Computed values

## hydroxylated α-Al2O3(0001) surface with 15.3 nm⁻² of bridging OH, reaction O-H* + SnCl4 → O-SnCl3* + HCl (first ligand exchange), slab area 1.37 nm² per cell
transition-state theory on HSE06-D3(BJ)//r2SCAN+rVV10 results
remark: r2SCAN+rVV10 missed its lab check on barriers; the products lie above the transition state
lg(k/s⁻¹) for passage over the barrier from the adsorbed state at 100 °C: 4.8
lg(k/s⁻¹) for passage over the barrier from the adsorbed state at 200 °C: 6.4
lg(k/s⁻¹) for passage over the barrier from the adsorbed state at 300 °C: 7.5
lg(k/s⁻¹) for passage over the barrier from the adsorbed state at 400 °C: 8.2

## F-covered Ta(110) (7.3 F atoms per nm² on the terrace), etch step *TaOF2 + *F → TaOF3(g) (the Ta is an adatom, and takes F from the terrace), 1.23 nm^2 surface supercell
transition-state theory on rev-vdW-DF2//r2SCAN+rVV10 results
remark: not checked against measurements; its electronic state is in doubt; the products lie above the transition state; the saddle may be that of another motion
log10 of the rate coefficient for barrier crossing in s⁻¹ at 25 °C: 3.3
log10 of the rate coefficient for barrier crossing in s⁻¹ at 250 °C: 7.4
log10 of the rate coefficient for barrier crossing in s⁻¹ at 600 °C: 9.6

## Si(100)-(2×1):Cl with one Cl on each dimer atom, etch step (*Si)SiCl3 + Br(g) → *Si• + SiBrCl3(g) (Br• breaking the last Si-Si back bond; once the site has reacted with 2 Cl2), 1.18 nm^2 surface supercell
transition-state theory on rev-vdW-DF2//r2SCAN+rVV10 results
remark: r2SCAN+rVV10 missed its lab check on barriers; a lower path may exist; includes the strain of a crowded layer; semilocal DFT tends to lower or remove radicals' barriers
lg(k/s⁻¹) at 25 °C, reactant already adsorbed: 5.0
lg(k/s⁻¹) at 250 °C, reactant already adsorbed: 8.2
lg(k/s⁻¹) at 600 °C, reactant already adsorbed: 10.0

## (101)-oriented α-cristobalite SiO2 with 4.9 single surface silanol groups per square nanometer, etch step (*NH)SiF(CH3)2 + HF(g) + NH3(g) → *NH2 + NH3(g) + SiF2(CH3)2(g) (HF breaking the last Si-N back bond, with NH3 as the proton's relay), supercell cross-section 1.63 nm²
transition-state theory on HSE06-D3(BJ)//r2SCAN+rVV10 results
remark: r2SCAN+rVV10 missed its lab check on barriers; a higher saddle may lie on the way; a proton is already shared or passed in the adsorbed state; the products lie above the transition state
log10 of the rate constant in s⁻¹ for passage from the adsorbed state through the TS at 25 °C: 1.5
log10 of the rate constant in s⁻¹ for passage from the adsorbed state through the TS at 250 °C: 6.8
log10 of the rate constant in s⁻¹ for passage from the adsorbed state through the TS at 600 °C: 9.6

## β-Si3N4(0001) with a NH2 coverage of 6.0 nm⁻² and a NH coverage of 6.0 nm⁻², etch step (*N)2(*NH)SiF + HF(g) + HF(g) → (*N)2SiF2···*NH2 + HF(g) (HF adding across the Si-N back bond (to *NH), with a second HF as the proton's relay), 1.50 nm^2 surface supercell
transition-state theory on rev-vdW-DF2//r2SCAN+rVV10 results
remark: r2SCAN+rVV10 missed its lab check on barriers; a higher saddle may lie on the way; the products lie above the transition state
lg(k/s⁻¹) at 25 °C, reactant already adsorbed: -7.0
lg(k/s⁻¹) at 250 °C, reactant already adsorbed: 1.2
lg(k/s⁻¹) at 600 °C, reactant already adsorbed: 5.6

## hydroxylated m-HfO2(001) with 7.6 bridging OH groups per nm², reaction O-H* + AlCl3 → O-AlCl2* + HCl (first ligand exchange), periodic surface cell, 1.06 nm²
transition-state theory on RPBE//r2SCAN+rVV10 results
remark: r2SCAN+rVV10 missed its lab check on barriers
common logarithm of the rate constant in s⁻¹ for the adsorbed reactant to cross the barrier at 100 °C: 2.0
common logarithm of the rate constant in s⁻¹ for the adsorbed reactant to cross the barrier at 200 °C: 4.2
common logarithm of the rate constant in s⁻¹ for the adsorbed reactant to cross the barrier at 300 °C: 5.7
common logarithm of the rate constant in s⁻¹ for the adsorbed reactant to cross the barrier at 400 °C: 6.7

## otherwise bare β2(2×4)-reconstructed GaAs(001) surface, reaction Ga(C2H5)2* → GaC2H5* + H* + C2H4(g) (β-hydride elimination; the group's β H atom goes to a surface As atom that is two bonds from its site) at a threefold atom at the trench's edge and the dimer atom that it bears (Ga-H and As-Ga(C2H5)2), periodic surface cell, 2.55 nm²
transition-state theory on HSE06-D3(BJ)//r2SCAN+rVV10 results
remark: not checked against measurements
common logarithm of the rate constant in s⁻¹ for going from the path's initial state over the barrier at 400 °C: -4.3
common logarithm of the rate constant in s⁻¹ for going from the path's initial state over the barrier at 550 °C: -1.1
common logarithm of the rate constant in s⁻¹ for going from the path's initial state over the barrier at 700 °C: 1.1

## hydroxylated hexagonal La2O3(0001), with 10.0 OH per nm², reaction O-H* + La(iPrCp)3 → O-La(iPrCp)2* + iPrCpH (first ligand exchange), 1.20 nm² cell
transition-state theory on rev-vdW-DF2//r2SCAN+rVV10 results
remark: r2SCAN+rVV10 missed its lab check on barriers; a higher saddle may lie on the way; crowded by its periodic images; the products lie above the transition state
common logarithm of the rate constant in s⁻¹ for the adsorbed reactant to cross the barrier at 100 °C: 5.9
common logarithm of the rate constant in s⁻¹ for the adsorbed reactant to cross the barrier at 200 °C: 7.3
common logarithm of the rate constant in s⁻¹ for the adsorbed reactant to cross the barrier at 300 °C: 8.2
common logarithm of the rate constant in s⁻¹ for the adsorbed reactant to cross the barrier at 400 °C: 8.9

## bare (001) surface of monoclinic WO3, etch step *OH + *OH → *O + H2O(g) (H2O forming from OH and a neighbouring OH; once the site has reacted with 2 HF), 1.08 nm^2 surface supercell
transition-state theory on rev-vdW-DF2//r2SCAN+rVV10 results
remark: not checked against measurements; the initial surface may have a lower form; the products lie above the transition state
log10 of the rate coefficient for barrier crossing in s⁻¹ at 25 °C: 0.8
log10 of the rate coefficient for barrier crossing in s⁻¹ at 250 °C: 6.1
log10 of the rate coefficient for barrier crossing in s⁻¹ at 600 °C: 8.9

## (10-10) surface of AlN, otherwise clean, reaction SiH3* → SiH2* + H* (decomposition of an adsorbed fragment; the group's H moves to a surface Al atom that is three or more bonds from its site, and its Si atom bonds to a surface N atom that is two bonds from its site) at two bonded surface atoms (Al-H and N-SiH3), slab area 1.23 nm² per cell
transition-state theory on rev-vdW-DF2//r2SCAN+rVV10 results
remark: r2SCAN+rVV10 missed its lab check on barriers
log_10 of the elementary rate constant k in s⁻¹ for passage over the barrier at T = 1100 °C: 8.7
log_10 of the elementary rate constant k in s⁻¹ for passage over the barrier at T = 1350 °C: 9.4
log_10 of the elementary rate constant k in s⁻¹ for passage over the barrier at T = 1600 °C: 9.8

## Ge(100)-(2×1) fully covered by OH–Ge–Ge–H dimers, all oriented the same way within the row, etch step (*Ge)2(*GeH)Ge(OH) + HBr(g) → (*Ge)2GeBr(OH) + *GeH2 (HBr breaking the Ge-Ge dimer bond), reacting Ge with initial Ge–O 1.80 Å and Ge–Ge 2.44, 2.45, 2.51 Å, 2.51 Å bond cleaved, 1.28 nm² supercell
transition-state theory on RPBE//r2SCAN+rVV10 results
remark: r2SCAN+rVV10 missed its lab check on barriers; a higher saddle may lie on the way; a proton is already shared or passed in the adsorbed state
log10 of the rate constant in s⁻¹ for passage from the adsorbed state through the TS at 25 °C: -8.4

## otherwise clean Si(001)-(2×1) with all first-layer atoms being Ge, reaction SiH2Cl* → SiH2* + Cl* (decomposition of an adsorbed fragment; the group's Cl moves to a surface Ge atom that is three or more bonds from its site, and its Si atom bonds to a surface Ge atom that is two bonds from its site) at the two atoms of one dimer (Ge-SiH2Cl and Ge-Cl), periodic surface cell, 2.36 nm²
transition-state theory on r2SCAN+rVV10 results
remark: this method missed its lab check on barriers; the reference surface relaxed to a lower form
log10 of the rate coefficient for crossing the barrier, in s⁻¹, at 400 °C: 6.2
log10 of the rate coefficient for crossing the barrier, in s⁻¹, at 600 °C: 7.5
log10 of the rate coefficient for crossing the barrier, in s⁻¹, at 800 °C: 8.3
log10 of the rate coefficient for crossing the barrier, in s⁻¹, at 1000 °C: 8.8